HfZrO4 [Pc], Ta on Hf's site, net spin 0 μB at charge +1 and 1 μB at charge 0 by r2SCAN (remark: from an extrapolated curve; such barriers missed their lab check, and real ones can be far lower) => classical electron-capture energy barrier from the crossing of the configuration-coordinate curves, initial charge +1 0.01 eV, Marcus activation energy for electron capture by the defect in charge state +1 0.02 eV
beta-trisilicon tetranitride, vacancy-carbon pair (V$_{N}$–C$_{N}$), first N site 3-coordinate by Si, mean 1.74 Å, second N site 3-coordinate by Si, mean 1.74 Å, spin-only moments 1 μB (charge -1) and 0 μB (charge -2), charge -1 in a higher-lying local minimum by HSE06 (remark: the pair isn't bound at some charges; such barriers missed their lab check, and real ones can be far lower) => classical electron-capture energy barrier from the crossing of the configuration-coordinate curves, initial charge -1 0.49 eV, Marcus activation energy for electron capture by the defect in charge state -1 0.45 eV, hole capture barrier from Marcus theory (initial charge state -2) 1.77 eV
antiferrodistortive strontium titanium oxide, manganese on the titanium site, total spin moment of 4 μB in the -1 charge state and 5 μB in the -2 charge state by r2SCAN (remark: the carrier changes its orbital on the way; one charge would lose its carrier to a band; depends on the cell's size; may include a distortion of the host itself; from an extrapolated curve; such barriers missed their lab check, and real ones can be far lower) => classical electron-capture energy barrier from the crossing of the configuration-coordinate curves, initial charge -1 0.30 eV, Marcus activation energy for electron capture by the defect in charge state -1 0.29 eV, hole capture barrier E$_{b}$ (classical, CCD, initial charge state q = -2) 0.57 eV, hole capture barrier from Marcus theory (initial charge state -2) 0.44 eV
4H-carborundum [P6$_{3}$mc, hexagonal], iron on the silicon site, Si_h site, net magnetic moment 5 μB when the charge is -1 and 4 μB when it is -2 by HISS (remark: such barriers missed their lab check, and real ones can be far lower) => classical electron-capture energy barrier from the crossing of the configuration-coordinate curves, initial charge -1 0.15 eV, Marcus activation energy for electron capture by the defect in charge state -1 0.14 eV
α-aluminium oxide, tin on the aluminum site, total spin moment of 0 μB in the +1 charge state and 1 μB in the 0 charge state by HISS (remark: one charge is never the lowest (negative U); from an extrapolated curve; such barriers missed their lab check, and real ones can be far lower) => classical electron-capture energy barrier from the crossing of the configuration-coordinate curves, initial charge +1 0.05 eV
beta-Ga2O3 [C2/m], Os on Ga's site, on the Ga site with 6 O neighbours at a mean 2.00 Å, net spin 3 μB at charge +2 and 2 μB at charge +1 by DD-r²SCAN (remark: the host also self-traps holes; such barriers missed their lab check, and real ones can be far lower) => hole capture barrier E$_{b}$ (classical, CCD, initial charge state q = +1) 0.77 eV, hole capture barrier from Marcus theory (initial charge state +1) 0.68 eV
AlN (aluminium nitride), chromium on the aluminum site, total spin moment of 2 μB in the +1 charge state and 3 μB in the 0 charge state by HISS (remark: from an extrapolated curve; such barriers missed their lab check, and real ones can be far lower) => classical electron-capture energy barrier from the crossing of the configuration-coordinate curves, initial charge +1 2.43 eV
rutile stannic oxide, nitrogen on the oxygen site, total spin moment of 2 μB in the +3 charge state and 1 μB in the +2 charge state by HISS (remark: it has rearranged away from the named sites; one charge is never the lowest (negative U); such barriers missed their lab check, and real ones can be far lower) => classical electron-capture energy barrier from the crossing of the configuration-coordinate curves, initial charge +3 0.13 eV, Marcus activation energy for electron capture by the defect in charge state +3 0.14 eV, hole capture barrier E$_{b}$ (classical, CCD, initial charge state q = +2) 0.02 eV, hole capture barrier from Marcus theory (initial charge state +2) 0.02 eV